Task: estimate the r2SCAN result for CaGeF6 in R-3.
Answer: shear modulus (Hill average) 17.84 GPa, Young's modulus (Hill average) 35.65 GPa, elastic constant C11 31.53 GPa, elastic constant C12 -13.84 GPa and elastic constant C13 13.01 GPa

Q: What does PET-OMat-S (machine-learned potential) give for Rb₂AgBi intermetallic in Cmcm?
A: The formation energy is -0.31 eV per atom.